DFT results

According to r2SCAN+rVV10, 2H-WS2 (P63/mmc) with P on 2.08% of the S sites (7.7×10²⁰ cm⁻³) (bulk layered crystal, periodic array of neutral dopants, at the undoped r2SCAN+rVV10 lattice, site symmetry 3m) (remark: not checked against measurements) has a mean radius R1 of the first coordination shell of P of 2.427 Å, an off-centre displacement of phosphorus of 0.05 Å and a mean undoped-host bond length at the substitution site of 2.409 Å.

According to r2SCAN meta-GGA, germanium (space group Fd-3m) substitutionally doped with phosphorus to 6.8×10²⁰ atoms/cm³ (1.56 atomic percent) (periodic array of neutral dopants, at the undoped r2SCAN lattice, site symmetry -43m) (remark: not checked against measurements) has a mean radius R1 of the first coordination shell of P of 2.431 Å, an off-centre displacement of phosphorus of 0.00 Å and a mean undoped-host bond length at the substitution site of 2.458 Å.

According to r2SCAN+rVV10, 2H-stacked WS2 (P63/mmc) in which phosphorus substitutes for 1% of the sulfur atoms (impurity density 3.7×10²⁰ cm⁻³) (bulk layered crystal, periodic array of neutral dopants, at the undoped r2SCAN+rVV10 lattice, site symmetry 3m) (remark: not checked against measurements) has a mean radius R1 of the first coordination shell of P of 2.433 Å, an off-centre displacement of phosphorus of 0.05 Å and a mean undoped-host bond length at the substitution site of 2.409 Å.

According to r2SCAN meta-GGA, 4H-SiC (P63mc) at a substitutional P doping level of 7.6×10²⁰/cm³ (1.56% of C lattice sites) (periodic array of neutral dopants, site beside 4 Si (hexagonal), at the undoped r2SCAN lattice, site symmetry 3m) (remark: not checked against measurements; another form is close in energy, and other methods may prefer it) has a mean radius R1 of the first coordination shell of P of 2.146 Å, a d_min(P–NN) of 2.143 Å, a maximum nearest-neighbour distance of P of 2.155 Å, an off-centre displacement of phosphorus of 0.00 Å, a mean undoped-host bond length at the substitution site of 1.886 Å and a mean normal strain (εxx + εyy + εzz)/3 on freeing the cell of 0.313 %.